DFT results

Task: estimate the r2SCAN ΔSCF on r2SCAN+rVV10 geometries result for a surface O atom (bonded to 2 Si; 2.3 Å below the surface's top heavy atom; one of 7 alike) of α-quartz SiO2(0001) with 9.7 geminal silanols per nm² (remark: its lab check passed, but had no case like this).
Answer: core-level O 1s binding energy (from the vacuum level, calibrated to one measured line) 538.12 eV, core-level O 1s binding-energy shift (relative to the substrate's own line) 0.11 eV, initial-state part of the O 1s shift (relative to the substrate's own line) 0.04 eV and final-state (screening) part of the O 1s shift (relative to the substrate's own line) 0.07 eV

Q: What does PBEsol ΔSCF on r2SCAN+rVV10 geometries give for an O atom (in Br2HHfO; bonded to H and Hf) of the adsorbed product of the step O-HfBr3* + H2O → O-HfBr2(OH)* + HBr (earlier: HfBr4 binds at O-H and loses Br as HBr) on hydroxylated monoclinic HfO2(-111), with 2.3 terminal OH and 2.3 bridging OH per nm² (coverage 0.76 per nm²) (remark: its lab check passed, but had no case like this; the product may have lower forms)?
A: The core-level O 1s binding energy (from the vacuum level of the adsorbate-free surface, calibrated to one measured line) is 536.64 eV and the core-level O 1s binding-energy shift (relative to the substrate's own line) is 1.30 eV.

Task: estimate the r2SCAN ΔSCF on r2SCAN+rVV10 geometries result for a surface O atom (bonded to Cl of the adsorbate; accepting an H bond from O; 1.5 Å above the adsorbate-free surface's top heavy atom) beside reacted ClF3 (split into ClF2O (with O from the slab, on In) and F (on In)) on am-InGaZnO4 with a surface OH concentration of 6.9 per nm² (adsorbate coverage of 0.86 per nm²) (remark: its lab check passed, but had no case like this; one small patch, and a learned potential made the glass; the surface is metastable, as it has a lower form; other products may be lower; less sure, as electrons probably drifted into a level that the hole pulls down).
Answer: core-level O 1s binding energy (from the vacuum level of the adsorbate-free surface, calibrated to one measured line) 537.20 eV, core-level O 1s binding-energy shift (relative to the substrate's own line) 2.65 eV and final-state (screening) part of the O 1s shift (relative to the substrate's own line) 0.95 eV

Task: estimate the HSE06 ΔSCF on r2SCAN+rVV10 geometries result for an O atom (in C13H17HfO; bonded to C and Hf; accepting an H bond from O) of the adsorbed product of the step O-H* + Hf(MeCp)2Me(OMe) → O-Hf(MeCp)2(OMe)* + CH4 on hydroxylated α-Al2O3(0001) surface with 15.3 bridging OH groups per nm² (adsorbate coverage of 0.73 per nm²) (remark: its lab check passed, but had no case like this; the product may have lower forms).
Answer: core-level O 1s binding energy (from the vacuum level of the adsorbate-free surface, calibrated to one measured line) 535.23 eV and core-level O 1s binding-energy shift (relative to the substrate's own line) 1.08 eV

Task: estimate the PBEsol ΔSCF on r2SCAN+rVV10 geometries result for a surface O atom (bonded to 3 Ir, and to Al of the adsorbate; 0.1 Å above the adsorbate-free surface's top heavy atom) beside intact adsorbed AlEt3 on Ir(111) slab with a p(2×2) array of O adatoms in threefold fcc positions (¼ monolayer) (adsorbate coverage of 0.98 per nm²) (remark: its lab check passed, but had no case like this; at best metastable, as a reacted form is lower).
Answer: core-level O 1s binding energy (from the Fermi level, calibrated to one measured line) 530.91 eV

Q: What does PBEsol ΔSCF on r2SCAN+rVV10 geometries give for an O atom (in O2; bonded to O, and to As of the surface) of reacted O3 (split into O2 (on As and Ga) and O (on Ga)) on bare GaAs (110) substrate (adsorbate coverage of 0.74 per nm²) (remark: its lab check passed, but had no case like this; other products may be lower; less sure, as electrons probably drifted into a level that the hole pulls down)?
A: The core-level O 1s binding energy (from the vacuum level of the adsorbate-free surface, calibrated to one measured line) is 536.44 eV.

Task: estimate the PBEsol ΔSCF on r2SCAN+rVV10 geometries result for an O atom (in MoO2; bonded to Mo) of the adsorbed product of the step MoO2Cl* → MoO2* + Cl* (earlier: MoO2Cl2 dissociates at its bond to Cl) on bare (111)-oriented rhodium surface (adsorbate coverage of 1.01 per nm²) (remark: its lab check passed, but had no case like this; the product may have lower forms).
Answer: core-level O 1s binding energy (from the Fermi level, calibrated to one measured line) 529.16 eV

Task: estimate the PBEsol ΔSCF on r2SCAN+rVV10 geometries result for an O atom (in CH3O; bonded to C, and to 3 Cu of the surface) of reacted Ge(OMe)4 (split into C3H9GeO3 (on Cu) and CH3O (on Cu)) on bare (111)-oriented copper surface (adsorbate coverage of 1.14 per nm²) (remark: its lab check passed, but had no case like this; other products may be lower).
Answer: core-level O 1s binding energy (from the Fermi level, calibrated to one measured line) 531.11 eV

Q: What does PBEsol ΔSCF on r2SCAN+rVV10 geometries give for a surface O atom (bonded to 4 Zr; 2.5 Å below the surface's top heavy atom; one of 8 alike) of monoclinic ZrO2(001) after fluorination, with 7.5 F atoms/nm² in bridge sites (remark: its lab check passed, but had no case like this)?
A: The core-level O 1s binding energy (from the vacuum level, calibrated to one measured line) is 536.59 eV and the core-level O 1s binding-energy shift (relative to the substrate's own line) is 0.38 eV.

Q: What does HSE06 ΔSCF on r2SCAN+rVV10 geometries give for an O atom (bonded to C and Al, and to Si of the surface) of intact adsorbed AlMe2(OiPr) on bare Si(100), with buckled dimers (p(2×2)) (coverage 0.85 per nm²) (remark: its lab check passed, but had no case like this; at best metastable, as a reacted form is lower)?
A: The core-level O 1s binding energy (from the vacuum level of the adsorbate-free surface, calibrated to one measured line) is 537.53 eV.

Q: What does HSE06 ΔSCF on r2SCAN+rVV10 geometries give for an O atom (bonded to H and C; accepting an H bond from N, donating an H bond to O) of intact adsorbed hexafluoroacetylacetone (enol) on NH2/NH-terminated β-Si3N4(0001) with 6.0 NH2 nm⁻² and 6.0 NH nm⁻² (adsorbate coverage of 0.67 per nm²) (remark: its lab check passed, but had no case like this; at best metastable, as a reacted form is lower)?
A: The core-level O 1s binding energy (from the vacuum level of the adsorbate-free surface, calibrated to one measured line) is 535.99 eV.